First-principles data

Compound	Symmetry	System	Theory	Remark	Result
(110) WMn2Ga surface	Fm-3m, #225	d_slab = 8.3 Å	mBEEF	-	D(E) averaged from about 0.2 eV below to about 0.2 eV above E_F 0.738 states/eV per atom; spin polarization ratio near the Fermi energy 5.58 %; largest on-site spin moment 3.008 μB
(0001) CoNi2Cu2 surface	P-3m1, #164	d_slab = 10.2 Å	r2SCAN+rVV10	-	D(E) averaged from about 0.2 eV below to about 0.2 eV above E_F 0.760 states/eV per atom; spin polarization ratio near the Fermi energy -58.11 %; largest on-site spin moment 1.984 μB
W4MoGe5Si5	P1	Bi substituting for Ge (next to 2 Ge, 3 Si and 5 W), 1 in 10	PBEsol	-	energy of substitution 3.07 eV
Ti2Mo6CN3	C2, #5	neutral N vacancy defect (next to 6 Mo), 36-atom simulation cell	r2SCAN+SOC	-	D(E) averaged from about 0.4 eV below to about 0.4 eV above E_F 0.486 states/eV per atom
(110) SrScCuSeTe2 surface	Cmcm, #63	d_slab = 4.0 Å	r2SCAN	-	surface formation energy 0.57 J/m2
(10-11) Y2N surface	R-3m, #166	d_slab = 8.9 Å	MACE-MPA-0 (machine-learned potential)	-	surface formation energy 1.05 J/m2
Ti4PdZn	P4/mmm, #123	-	r2SCAN	-	bulk elastic modulus 135 GPa
Ca2Zn4AlGe3	P-4m2, #115	Ga incorporated on the Ge sublattice (5-fold site), site fraction 1/12	LDA	-	D(E) averaged from about 0.4 eV below to about 0.4 eV above E_F 0.214 states/eV per atom
VPt2Pd6	Fmmm, #69	Cu incorporated on the Pt sublattice, site fraction 1/6	r2SCAN+SOC	-	D(E) averaged from about 0.4 eV below to about 0.4 eV above E_F 0.922 states/eV per atom
TiCu3O4	Cm	-	HISS	-	D(E) averaged from about 0.2 eV below to about 0.2 eV above E_F 0.200 states/eV per atom
Cu2ZnAlSe4	I-42m, #121	Ga incorporated on the Al sublattice, site fraction 1/4	HSE06	-	D(E) averaged from about 0.4 eV below to about 0.4 eV above E_F 0.408 states/eV per atom
LaYRhCu	F-43m	(110) surface, 4.9 Å film	PBEsol	doubtful	D(E) averaged from about 0.2 eV below to about 0.2 eV above E_F 0.851 states/eV per atom